Simulation summary

Formula & Case & Functional & Remark & Result \\
\hline
hydroxylated anatase TiO2(001), with 4.7 terminal OH per nm² & C atom (bonded to H and 2 C) of intact adsorbed acetylacetone (enol), coverage 0.78 per nm² & r²SCAN+rVV10 & the real surface's full reconstruction is left out & bond length C-H 1.08 Å; shortest bond length C-C 1.38 Å; longest bond length C-C 1.41 Å; height above the adsorbate-free surface's top heavy atom 2.1 Å \\
amorphous Si₃N₄ slab terminated by NH₂ (4.3 nm⁻²) and NH (4.3 nm⁻²) & C atom (in a molecule with no bond to the surface; bonded to 3 H and C) of intact adsorbed acetic acid, areal coverage of 0.86 per square nanometer & r²SCAN+rVV10 & one small patch, and a learned potential made the glass; the surface is metastable, as it has a lower form & bond length C-H 1.09 Å; bond length C-C 1.51 Å; height above the adsorbate-free surface's top heavy atom 0.6 Å \\
clean Cu₂O(111) & C atom (bonded to H and 2 C) of intact adsorbed acetylacetone (enol), areal coverage of 0.81 per square nanometer & r²SCAN+rVV10 & another termination may be more stable; the surface is metastable, as it has a lower form; includes a rearrangement of the slab & bond length C-H 1.08 Å; shortest bond length C-C 1.38 Å; longest bond length C-C 1.41 Å; height above the adsorbate-free surface's top heavy atom 3.4 Å \\
fluorinated (111)-oriented bixbyite Y₂O₃ surface with 3.1 μ-F per nm² & C atom (in C2H5S; bonded to 2 H, C and S) of reacted EtSH (split into C2H5S (on Y) and H (on O)), areal coverage of 0.52 per square nanometer & r²SCAN+rVV10 & other products may be lower & bond length C-H 1.09 Å; bond length C-C 1.52 Å; bond length C-S 1.83 Å; height above the adsorbate-free surface's top heavy atom 2.3 Å \\
hydroxylated β-Ga2O3(010), with 5.8 terminal OH and 5.8 bridging OH per nm² & C atom (in CH3Ga; bonded to 3 H and Ga) of the adsorbed product of the step O-H* + O-GaMe2* → (O)2GaMe* + CH4 (earlier: GaMe3 binds at O-H and loses Me as CH4), coverage 0.73 per nm² & r²SCAN+rVV10 & the product may have lower forms & bond length C-H 1.09 Å; bond length C-Ga 1.95 Å; height above the adsorbate-free surface's top heavy atom 1.7 Å \\
α-cristobalite SiO₂(101) at a surface chlorine coverage of 4.9 nm⁻² & C atom (in CH3; bonded to 3 H, and to Si of the surface) of reacted GaMe3 (split into C2H6ClGa (with Cl from the slab, with no bond to the surface) and CH3 (on Si)), areal coverage of 0.61 per square nanometer & r²SCAN+rVV10 & other products may be lower & bond length C-H 1.09 Å; bond length C-Si (to the surface) 1.83 Å; height above the adsorbate-free surface's top heavy atom -0.6 Å \\
c-boron nitride & carbon dopant on a boron site paired with a hydrogen interstitial, trigonal C_3v center, charge q = 0 & HSE06 at r²SCAN's lattice & - & bond length C-H (at the defect) 1.074 Å \\
p(2×2)-O/Pt(111) (0.25 ML, fcc hollow) & C atom (in C9H9O3Ru; bonded to 2 H and C, and to Pt of the surface) of the adsorbed product of the step Ru(dmbd)(CO)3 → C9H9O3Ru* + H* (Ru(dmbd)(CO)3 dissociates at a C-H bond of one of the diene's methyls; dmbd = 2,3-dimethylbutadiene), areal coverage of 0.94 per square nanometer & r²SCAN+rVV10 & the program warned about the relaxation's electronic state; the product may have lower forms & bond length C-H 1.09 Å; bond length C-C 1.47 Å; bond length C-Pt (to the surface) 2.11 Å; height above the adsorbate-free surface's top heavy atom 1.1 Å \\
pristine (-111) facet of m-HfO₂ & C atom (bonded to 2 H, O and C; one of 4 alike) of intact adsorbed Si(OEt)4, areal coverage of 0.76 per square nanometer & r²SCAN+rVV10 & - & bond length C-H 1.09 Å; bond length C-O 1.45 Å; bond length C-C 1.51 Å; height above the adsorbate-free surface's top heavy atom 2.2 Å \\
bare a-Al₂O₃ & C atom (in C2H6Ga; bonded to 3 H and Ga; one of 2 alike) of reacted GaMe3 (split into C2H6Ga (on O) and CH3 (on Al)), areal coverage of 0.90 per square nanometer & r²SCAN+rVV10 & one small patch, and a learned potential made the glass; other products may be lower & bond length C-H 1.09 Å; bond length C-Ga 1.94 Å; height above the adsorbate-free surface's top heavy atom 1.5 Å \\
clean Si(111)-(2×2) adatom–rest-atom surface & C atom (bonded to H and 2 C; C-C 1.36 to 1.49 Å) of intact adsorbed aniline, areal coverage of 0.65 per square nanometer & r²SCAN+rVV10 & the real surface's full reconstruction is left out & bond length C-H 1.09 Å; height above the adsorbate-free surface's top heavy atom 1.4 Å \\
clean Co(0001) & C atom (bonded to H, 2 C and Pt, and to Co of the surface; one of 2 alike) of intact adsorbed Pt(MeCp)Me3, areal coverage of 1.19 per square nanometer & r²SCAN+rVV10 & at best metastable, as a reacted form is lower & bond length C-H 1.08 Å; shortest bond length C-C 1.45 Å; longest bond length C-C 1.47 Å; bond length C-Pt 2.40 Å; bond length C-Co (to the surface) 2.27 Å; height above the adsorbate-free surface's top heavy atom 2.4 Å \\
clean Rh(111) & C atom (bonded to 3 H, and to 3 Rh of the surface) of intact adsorbed CH3, areal coverage of 1.01 per square nanometer & r²SCAN+rVV10 & - & bond length C-H 1.12 Å; shortest bond length C-Rh (to the surface) 2.23 Å; longest bond length C-Rh (to the surface) 2.25 Å; height above the adsorbate-free surface's top heavy atom 1.7 Å \\
Ru(0001)-(2×2) with 0.25 ML of O in hcp sites & C atom (in CH3; bonded to 3 H, and to Ru of the surface) of reacted Hf(MeCp)2Me(OMe) (split into C13H17HfO (on O) and CH3 (on Ru)), areal coverage of 0.57 per square nanometer & r²SCAN+rVV10 & other products may be lower & bond length C-H 1.09 Å; bond length C-Ru (to the surface) 2.13 Å; height above the adsorbate-free surface's top heavy atom 0.9 Å \\
bare zinc-blende ZnS(110) & C atom (bonded to 3 H and O) of intact adsorbed MeOH, areal coverage of 0.82 per square nanometer & r²SCAN+rVV10 & - & bond length C-H 1.09 Å; bond length C-O 1.44 Å; height above the adsorbate-free surface's top heavy atom 2.4 Å \\
bare C54-TiSi2(001) & C atom (bonded to H, 2 C and Ru; one of 3 alike) of intact adsorbed RuCp2, coverage 0.64 per nm² & r²SCAN+rVV10 & the thin slab distorts; the surface is metastable, as it has a lower form; partly dissociated, with a bond stretched by over 18%; a bond of the surface opens & bond length C-H 1.08 Å; shortest bond length C-C 1.43 Å; longest bond length C-C 1.44 Å; bond length C-Ru 2.39 Å; height above the adsorbate-free surface's top heavy atom 2.9 Å \\